Computed values

Q: What does r²SCAN give for orthorhombic Mg2Hg3Te5 (F222)?
A: The volume per atom is 34.8 Å^3/atom.

Task: estimate the SevenNet-0+D3(BJ) (machine-learned potential) result for monoclinic Hf2ZrSn2S10 (Cm).
Answer: volume per atom 21.7 Å^3/atom

Task: estimate the r²SCAN+rVV10 result for Pb3SnSe4 (C2/m).
Answer: volume per atom 28.4 Å^3/atom

Q: What does GGA-PBEsol give for SrMgZnSb2O8 (P3)?
A: The volume per atom is 17.2 Å^3/atom.